Computed values

- NiAs-type MnSe: DFT (r2SCAN) E_f -0.93 eV/atom; vs experiment: MnSe (Fm-3m): formation enthalpy = -172 kJ/mol
- PaOBr3 in No. 12: r2SCAN+rVV10 E_f -2.27 eV/atom
- CrAsO4 in No. 109: r2SCAN+rVV10 E_f -1.84 eV/atom; vs experiment: CrAsO4 (phase not stated): formation enthalpy = -1062.1 kJ/mol, or -1.8347 eV/atom (298.15 K)
- K2SrCr2O8 in No. 166: DFT (r2SCAN) E_f -2.35 eV/atom
- FeGa2Se4 in No. 112: r2SCAN+rVV10 E_f -0.59 eV/atom
- BaLaFeO4 in No. 107: r2SCAN+U E_f -2.85 eV/atom
- Li2CoMnO4 in No. 13: r2SCAN+U E_f -1.94 eV/atom
- CoO(OH) in Pnma, no spin: r2SCAN+U E_f -1.19 eV/atom
- KV4O5 in No. 1: r2SCAN+U E_f -2.14 eV/atom
- PrCuSb2 in No. 129: r2SCAN+rVV10 E_f -0.79 eV/atom
- RbSbO3 in No. 148: DFT (r2SCAN) E_f -1.74 eV/atom
- BaAcMnFeO6 in No. 216: DFT (r2SCAN) E_f -2.69 eV/atom
- Hf2NbCo4RhB2 in No. 127: DFT (r2SCAN) E_f -0.46 eV/atom
- V3HBr5 in No. 63: r2SCAN+U+rVV10 E_f -0.91 eV/atom
- C7H8S2 in No. 1: r2SCAN+D4 E_f -0.01 eV/atom
- Sb2O3 in No. 5, nonmagnetic calculation: r2SCAN+rVV10 E_f -1.34 eV/atom; vs experiment: Sb2O3 (phase not stated): formation enthalpy = -708.8 kJ/mol (298 K)
- EuBeH4 in Cmcm: DFT (PBE) E_f -0.37 eV/atom
- Ba3Hf2Ta2O12 in P-4m2: DFT (r2SCAN) E_f -3.46 eV/atom
- TiMnSb in No. 129: DFT (r2SCAN) E_f -0.40 eV/atom
- Nb2Be15Ga2 in R-3m: DFT (r2SCAN) E_f -0.13 eV/atom
- Cs4Fe2O3S2 in No. 164: r2SCAN+rVV10 E_f -1.56 eV/atom
- NaP in P212121: hybrid DFT (HSE06) E_f -0.44 eV/atom
- ReNF in No. 14: DFT (r2SCAN) E_f -0.96 eV/atom
- KAgZnF4 in I4mm: hybrid DFT (HSE06) E_f -2.20 eV/atom
- Li3Zr6Cl11 in No. 164: DFT (r2SCAN) E_f -1.68 eV/atom
- TiSnO4 in No. 13: DFT (r2SCAN) E_f -2.58 eV/atom
- NH4FeSe2 in No. 12: r2SCAN+rVV10 E_f -0.41 eV/atom
- Na2CdSe2 in No. 122: hybrid DFT (HSE06) E_f -1.00 eV/atom
- Bi2CuO2Br3 in No. 111: vdW-DF3-opt2 E_f -0.99 eV/atom
- Ca2RuO3Br in No. 63: r2SCAN+rVV10 E_f -2.22 eV/atom
- Sc2NiSi6 in No. 139: DFT (r2SCAN) E_f -0.24 eV/atom
- pyrochlore Cd2Ru2O7: DFT (r2SCAN) E_f -1.21 eV/atom